Computed values

## K₂Nb₃Br₉ (C2/m)
HSEsol results
calculated smallest direct gap: 1.60 eV
density: 4.29 g/cm^3
energy relative to the most stable decomposition products: -17 meV per atom

## U2VIr3 (P63/mmc)
the learned potential PET-OMATPES, at its own relaxed structure and not DFT's results
MLIP-relaxed volume: 17.54 A^3/atom
MLFF-predicted E_form after MLFF relaxation: -0.692 eV atom⁻¹
energy relative to competing phases from a machine-learning potential at its own optimized geometries: -11 meV per atom

## Mn₃As (Pm-3n)
r2SCAN results
net spin moment: 0.84 Bohr magnetons per atom

## antifluorite Mg2Ge (Fm-3m)
r2SCAN results
cell volume per atom: 21.5 A^3/atom

## NaTaWN₄ (I-4)
r2SCAN results
ΔH_f: -0.76 eV atom⁻¹

## BaAl₂S₄ (I422)
the RPA on formation and cohesion (on r2SCAN's orbitals) results
RPA-calculated E_form: -1.78 eV atom⁻¹
E_coh (RPA): 4.52 eV atom⁻¹

## Ca₃N₂(0001) (R-3c)
r2SCAN results
WF: 2.56 eV

## Ti6Fe7Zn5 (R-3m), no spin
r2SCAN results
calculated electronic band gap: 0.00 eV